1. Sc4CuAg3O8 in R-3m, #166: HSE06 mean atomic volume 13.7 Å3/atom
2. Ga4NbVP2O16 in I-4, #82: PBEsol (remark: doubtful) hole effective mass mh* harmonically averaged over directions 8.048 m₀
3. chalcopyrite ZnGeAs2, Ge-site Ta (Ta_Ge), with 25% tantalum: r2SCAN unit-cell parameter a 5.689 angstrom, length of lattice vector c 11.35 angstrom, average nearest-neighbor distance at the 4-coordinate dopant site 2.474 angstrom, change in cell volume per atom 1.922 %
4. PdNi4 (101) surface in I4/mmm, #139, film thickness 10.1 Å: MEAM (force field) surface formation energy 1.93 J m⁻²
5. ZrIrSi, (100) film, about 13 Å thick, with Ge for the outermost Si: HSE06 electronic density of states near the Fermi level (within about 0.2 eV) 0.501 states/eV per atom
6. NbSi4C5 in P3m1, #156, Nb-site Fe (Fe_Nb), on 1 of 7 sublattice sites: GAM (remark: doubtful: it includes the strain energy of another functional's geometry) substitution energy -0.37 eV
7. Sr2NbN3 in C2/c, Si substituting for N (site 3 of 4), 1 in 12: optB88-vdW net spin magnetisation per cell 1 μ_B, maximum site-projected spin moment 0.557 μ_B
8. Ca2Rh4AlSi3 in P-4m2: SCAN electronic density of states near the Fermi level (within about 0.4 eV) 0.395 states/eV per atom
9. Pt2AuSn4 in R-3m, Ga substituting for Sn (6-fold site), 1 in 16: PBEsol electronic density of states near the Fermi level (within about 0.4 eV) 0.342 states/eV per atom
10. YScCSe in R3m, #160, neutral Xe interstitial (Xe_i), pure-element reservoirs, 64-atom supercell: PET-MAD-S 1.6 (machine-learned potential) formation enthalpy 8.52 eV
11. Y2VO5 in C2/c: HSE06 (remark: doubtful) theoretical largest energy gap near the Fermi level 2.779 eV
12. Li4ZnCdGe2S8 in Amm2, #38: PBEsol (remark: doubtful: it relaxed to a cell whose proportions differ from the given one's by over 8%) average electron effective mass 0.29 m₀
13. SrAg2GaS4, (100) film, about 10 Å thick (on the ordered crystal's own axes), with Se for the outermost S: HSE06 electronic density of states near the Fermi level (within about 0.2 eV) 0.329 states/eV per atom
14. Ni6Ge2Si (10-10) surface in P-62m, #189, film thickness 16.7 Å: HSE06 electronic density of states near the Fermi level (within about 0.2 eV) 0.282 states/eV per atom
15. Yb3GdCu8 in P-4m2, #115: PBEsol mean atomic volume 15.7 Å3/atom
16. Ti7Bi in I4/mmm, #139, neutral Ti vacancy (V_Ti) (next to 4 Bi and 8 Ti), 32-atom supercell, Bi-rich conditions: HSE06 (remark: doubtful: it includes the strain energy of another functional's geometry) formation enthalpy 0.64 eV
17. Ag5Al3 (11-20) surface in R3m, #160, film thickness 7.3 Å: HSE06 electronic density of states near the Fermi level (within about 0.2 eV) 0.266 states/eV per atom
18. perovskite ScCrO3, neutral O vacancy (V_O) (site 2 of 2), 40 atoms/cell: PBEsol (remark: not the ground state) net spin magnetisation per cell 24 μ_B, maximum site-projected spin moment 2.467 μ_B
19. Ti3Nb3Ge2Si (10-10) surface in P-62m, #189, film thickness 11.8 Å: r²SCAN+SOC surface formation energy 2.31 J m⁻²
20. Pd2AuCuSn4 in P-3m1, #164: PBEsol B0 107 GPa
21. Nb4ZnSnC2 in P-6m2, #187, neutral Zn-on-Sn antisite defect (Zn_Sn), 32 atoms/cell: PBEsol electronic density of states near the Fermi level (within about 0.4 eV) 0.447 states/eV per atom
22. Ba2SrHf2O7 in I4/mmm, #139, Ba-site La (La_Ba), on 1 of 4 sublattice sites: r2SCAN substitution energy 0.95 eV
23. Ti4CrAlC2 in P-6m2, Mg substituting for Ti (site 1 of 2), 25% Mg: LDA+SOC electronic density of states near the Fermi level (within about 0.4 eV) 0.707 states/eV per atom, net spin magnetisation per cell 2.462 μ_B, maximum site-projected spin moment 2.657 μ_B, max. abs. orbital moment on a single atom 0.026 μ_B
24. RbZnI3 (001) surface in C2/m, #12, film thickness 17.5 Å: r2SCAN EA 2.27 eV